DFT results

According to DFT (r2SCAN), Ca3PdAl3Si2 [P-62m] has a modulus of rigidity (G) of 55.4 GPa, a Young's modulus E of 133 GPa, a ν of 0.20, a density ρ of 3.35 g/cm^3, a bulk modulus (K) of 74.4 GPa and a universal anisotropic index of 0.19.